At the r2SCAN+rVV10 level, YbCd(OH)2Br2 (P3m1, no. 156) shows a density of states at the Fermi level of 0.40 per eV per atom.
According to r2SCAN, Ce2VO2Se2 (C2/m, no. 12) has a m_e* along b of 2.3 m_0, a c-axis electron effective mass of 3.5 m_0 and an effective mass of electrons normal to the (100) plane of 49 m_0.
According to r2SCAN+rVV10, Rb3FeS3 (P21/c, no. 14) has a bulk modulus of 21 GPa.
According to r2SCAN, body-centered cubic V has an imaginary part of the interband dielectric function at 3 eV of 22 and an imaginary part of the interband dielectric function at 5 eV of 7.1.
According to r2SCAN, ZrMoGe (Pnma, no. 62) has an imaginary part of the interband dielectric function at 3 eV of 20 and an imaginary part of the interband dielectric function at 5 eV of 9.9.
At the r2SCAN level, W2Mo5Cr (P2/m, no. 10) shows a net magnetic moment μ of 0.00 μ_B/atom.
At the r2SCAN+U level, Li2CaPuCl8 (P-1) shows an average partial charge on lithium by Bader partitioning of 0.90 e, an average partial charge on calcium by Bader partitioning of 1.62 e, an average partial charge on plutonium by Bader partitioning of 2.31 e and an average partial charge on chlorine by Bader partitioning of -0.72 e.
According to r2SCAN+U, MgCoF4 (I-42m) has an E above hull of 81 meV per atom and a density ρ of 4.12 g/cm³.